First-principles data

With HSE06+D3, we obtain for C₄H₁₁NO₂S in Pmn2₁ a CBM effective mass of 1.02 m_e.

With GGA-PBEsol, we obtain for Ag3 Pt1 in Pm-3m (P = 4 GPa) a mean atomic volume of 15.7 Å3/atom.

Calculations on TiRuAl2 in F-43m (+2.25% biaxial strain in the (111) plane) with GW (G₀W₀@HSE06) yield a theoretical band gap of 0.34 eV.

With PET-OMat-S (machine-learned potential), we obtain for Co2 Zn1 Zr1 in Fm-3m a VRH shear modulus G of 71.03 GPa, a modulus of elasticity (Hill average) of 184.2 GPa, a C11 of 224.0 GPa, a C12 of 114.5 GPa, a C44 of 84.52 GPa and a Poisson's ratio (Voigt–Reuss–Hill average) of 0.297.